Calculated properties

a single Mo adatom on monolayer 1T-HfS2 by rev-vdW-DF2 (remark: the same calculation in r2SCAN+rVV10 missed its lab check on barriers; assumes that the spin changes freely along the path) -> minimum activation energy for surface diffusion by hopping 1.471 eV
H at a symmetric tilt GB (Σ11, GB plane (113), rotation axis [1-10]) in Mo (bcc), interstitial, 1.01 solute atoms per nm² by PBEsol + Landauer transport (remark: the same calculation in r2SCAN missed its lab check on pure metals' clean boundaries; may not be converged) -> ΔRA relative to the clean boundary -0.011 fΩ m², area-specific resistance 0.805 fΩ m², mean electron reflectance 50.4 %, Landauer conductance divided by cross-sectional area 0.6254 ×10¹⁵ S/m²
underdense amorphous InGaZnO4 of density 5.24 g/cm³, O vacancy holding two H (charge +1; as one H on metal and a hydroxyl; the missing O was bonded to 1 In, 1 Ga and 1 Zn; nearest metals Ga at 1.7 Å, Zn at 2.0 Å, Zn at 2.9 Å, In at 3.0 Å and In at 3.6 Å) by HSE06 on r2SCAN geometries (remark: not checked against measurements; a learned potential made the glass) -> standard deviation of the full EPR spectrum due to In, Ga and H hyperfine splittings 578.5 mT, rms width of the whole ESR spectrum from In, Ga and H hyperfine coupling with the dominant nucleus omitted 44.3 mT, spin-density participation ratio normalised to a cell of about 170 atoms 0.028
RhSi (Pnma), 0.2 at.% excess Si by r2SCAN + dilute-defect thermodynamics (remark: this method missed its lab check on diffusion in compounds; a lower path may exist) -> E_a,eff for V_Rh-mediated diffusion along [001] at 300 °C (formation + migration) 4.05 eV, total effective activation energy Q_c for diffusion parallel to the c axis by the Rh antisite/vacancy defect pair at 300 °C, sum of formation and migration terms 10.85 eV, total effective activation energy Q_c for diffusion parallel to the c axis by the Si antisite/vacancy defect pair at 300 °C, sum of formation and migration terms 2.94 eV, effective E_a of diffusion by the divacancy mechanism at 300 °C, c direction, sum of formation and migration energies 5.55 eV, effective activation energy of Rh interstitial diffusion along the c axis at 300 °C (formation + migration) 6.80 eV
H2 on Si-terminated tetragonal WSi2(112) by optB88-vdW//rev-vdW-DF2 (remark: the same calculation in rev-vdW-DF2 missed its lab check) -> adsorbate binding energy (negative = attractive) -0.08 eV
aqueous [Pd(NH3)4]²⁺, square planar, singlet by ωB97M-V/SMD//B3LYP-D4 with no outer waters -> HOMO level -10.158 eV, lowest virtual orbital energy ε_L (possibly a diffuse state) 0.424 eV, implicit solvation energy -858.9 kJ mol⁻¹, dipole moment about the center of mass 0.24 D
an isolated pair of neutral C and N atoms, lowest electronic state found, head-on collision, by centre-of-mass energy by scalar-relativistic LDA (remark: not checked against measurements) -> distance of closest approach at 1 eV 0.860 angstrom, distance of closest approach at 3 eV 0.841 angstrom, distance of closest approach at 10 eV 0.788 angstrom, distance of closest approach at 30 eV 0.694 angstrom, distance of closest approach at 100 eV 0.538 angstrom, distance of closest approach at 300 eV 0.3558 angstrom
(11-20) 180° domain wall in wurtzite Al0.542Sc0.458N, the armchair inversion boundary, one random arrangement of 240 sites by r2SCAN+rVV10 (remark: not checked against measurements) -> wall energy 166 mJ/m², mean areal energy barrier for flat-wall motion over one step 117 mJ/m²
cubic rhodium (Rh) (Fm-3m, #225), substrate-free layer, 0.76 nm thick, parallel to the (100) plane, 4 atomic layers, with 6.9 F atoms/nm² adsorbed in an ordered layer on the top face, 300 K, current along [001] by PBEsol on rescaled r2SCAN geometries (remark: not checked against measurements; functionals differ widely on its moments) -> width-normalized ballistic conductance at ΔE_F = -0.2 eV 17.4 G₀/nm, width-normalized ballistic conductance at ΔE_F = -0.1 eV 16.6 G₀/nm, width-normalized ballistic conductance at ΔE_F = +0.1 eV 14.0 G₀/nm, width-normalized ballistic conductance at ΔE_F = +0.2 eV 13.5 G₀/nm
clean Ir(111), surface Ir atom (bonded to 9 Ir, and to C of the adsorbate; 0.1 Å above the adsorbate-free surface's top heavy atom; one of 2 alike) beside intact adsorbed CpH, coverage 0.98 per nm² by PBEsol ΔSCF on r2SCAN+rVV10 geometries (remark: its lab check passed, but had no case like this) -> E_B(Ir 4f7/2) (E_F = 0, calibrated to one experimental line) 60.49 eV, binding energy offset of the iridium 4f7/2 photoemission peak from the substrate's own peak -0.32 eV
the gas-phase reaction [Sr(OMe)2]2 → 2 Sr(OMe)2 by ωB97M(2)//PBE0-D3(BJ) (remark: not checked against measurements) -> dissociation enthalpy (T = 298 K) 235.9 kJ mol⁻¹
N atom elimination upon electron attachment to isolated CH2FCN yielding CH2FC⁻ as fragments held weakly together, parent molecule: fluoroacetonitrile by r2SCAN-D4//ωB97X-D3(BJ) (remark: not checked against measurements) -> thermochemical reaction threshold ΔE(0 K) 4.27 eV
dissociation of AlI3* into AlI2* and I* on the Al-terminated θ-CuAl2(001) surface precovered with 21.9 Cu atoms/nm², 1.46 nm² cell by r2SCAN+rVV10//rev-vdW-DF2 (remark: the same calculation in rev-vdW-DF2 missed its lab check on clean surfaces' barriers; the layer has a lower arrangement that the search missed; the surface itself rearranges; the layer rearranges into a lower form than its reference; the layer is metastable; no saddle was found on the path; a reactant or product has no intact minimum; the clean surface's value is doubtful; further bonds break past the saddle) -> peak energy shift ΔE_peak vs. the clean surface (proposed path, gas-referenced energies) -1.96 eV
Ru (P63/mmc), As on Ru's site by PBEsol + defect scattering theory -> isotropic average of the dilute-limit defect resistivity per at.% 8.39 μΩ cm per at.%
bare W(110) surface relative to amorphous SiO2 with 4.1 OH nm⁻², initial uptake of trichloro(cyclopentadienyl)hafnium after the inhibitor bis(dimethylamino)dimethylsilane (100 Pa; a layer with a one-molecule gap in each cell wherever it stays), precursor at 10 Pa by transition-state theory on rev-vdW-DF2//r2SCAN+rVV10 (no better than guessing on published processes) (remark: this method missed its lab check on sticking probabilities; first steps on ideal surfaces, not a film's selectivity; one patch of a glass that a learned potential made; the slab has a lower form; this approach missed its lab check on selectivity; uptake on SiO2 may be too high; uptake on W(110) may be too high) -> base-10 logarithm of the uptake rate on W(110) relative to SiO2 at 150 °C 6.4, base-10 logarithm of the uptake rate on W(110) relative to SiO2 at 250 °C 6.2
Sn(NH2)4(g) dissociating to Sn(NH2)3(g) and NH2(g) by CCSD(T)//ωB97X-D3(BJ) (remark: not checked against measurements) -> dissociation energy at 0 K 3.21 eV
polar dissociation of an isolated SiHBrI2 molecule to SiBrI2⁺ and H⁻ by electron impact by B2GP-PLYP-D3(BJ)//ωB97X-D3(BJ) (remark: not checked against measurements) -> thermochemical reaction threshold ΔE(0 K) 10.25 eV
bare W(110), reaction Cl* + SiMe3* → SiMe3Cl (ligand's removal by a reducing agent's fragment; following SiMe3Cl → SiMe3* + Cl*; the grafted Si is bonded to three W of the surface), 1.13 nm² cell by RPBE//r2SCAN+rVV10 (remark: not checked against measurements) -> reaction energy ΔE_r to the isolated products 0.65 eV, energy change of reaction up to the adsorbed products 1.07 eV, energy of desorption of the gaseous product -0.42 eV
the reaction Ru(CH3NC(CH3)NCH2)(Me-amd)* → Ru(Me-amd)* + CH3NC(CH3)NCH2* on Al-terminated RuAl(100), Me-amd: N,N'-dimethylacetamidinate by rev-vdW-DF2 (remark: this method puts whole depositions too far uphill) -> surface reaction energy ΔE, each adsorbate in its own cell 0.49 eV
diamond cubic Si (Fd-3m), H on Si's site, with the pure elements as reservoirs by hybrid DFT (HSE06) (remark: not checked against measurements) -> defect formation energy E^f for a mid-gap Fermi level 3.59 eV, thermodynamically stable charge state at E_F = E_VBM + E_g/2 0.00 e, formation energy E_f of the defect with charge 0 for a Fermi level at the top of the valence band 3.59 eV, formation energy E_f of the defect with charge -1 for a Fermi level at the top of the valence band 4.40 eV, formation energy E_f of the defect with charge -2 for a Fermi level at the top of the valence band 5.50 eV
isolated neutral Nb–Xe atom pair, lowest electronic state found, positive if the Xe end is positive by scalar-relativistic r2SCAN -> electric dipole moment μ(r = 0.8 Å) 2.58 D, electric dipole moment μ(r = 0.9 Å) 2.89 D, electric dipole moment μ(r = 1 Å) 2.96 D, electric dipole moment μ(r = 1.1 Å) 2.47 D, electric dipole moment μ(r = 1.2 Å) 1.71 D, electric dipole moment μ(r = 1.3 Å) 1.04 D
single F-for-O substitution in an amorphous oxide with cation composition In:Ga:Zn = 2:2:1, at an O site originally bonded to Ga at 1.83 Å, Ga at 1.87 Å, In at 2.19 Å, Fermi level at the conduction band minimum, against ½F2 and ½O2 by DD-PBE0 (remark: a learned potential made the glass; not checked against measurements; one site in one model) -> formation energy in charge state +1 -0.21 eV, formation energy in charge state -1 0.19 eV
freestanding (100)-oriented rutile TiO2 (P42/mnm) film 6 cation layers thick, 2×2 cell, with 8 H2O taken up on each face per 54 Å² cell by r2SCAN+rVV10 (remark: not checked against measurements) -> diagonal component of the surface stress tensor along the 5.90 Å cell edge (tension positive) 0.60 N/m, surface stress σ_s perpendicular to the 5.90 Å cell vector (negative if compressive) -0.82 N/m, absolute value of the shear surface stress τ_xy with x parallel to the 5.90 Å lattice vector 0.00 N/m
process SiH2I(g) + e⁻ → SiH2(g) + I⁺(g) + 2e⁻ by PBE0-D3(BJ)//ωB97X-D3(BJ) (remark: not checked against measurements) -> thermochemical reaction threshold ΔE(0 K) 12.90 eV